Formula	System	Method	Remark	Ga-O bond length (min) [Å]	Ga-O bond length (max) [Å]	Ga–F(ads) bond length [Å]
amorphous InGaZnO4 with 6.9 OH per nm²	surface Ga atom (bonded to 4 O, and to F of the adsorbate; 1.5 Å below the adsorbate-free surface's top heavy atom) beside reacted F2 (split into F (on Ga and Zn) and F (on Ga)), coverage 0.86 per nm²	r2SCAN+rVV10	one small patch, and a learned potential made the glass; the surface is metastable, as it has a lower form; other products may be lower	1.88	1.93	1.97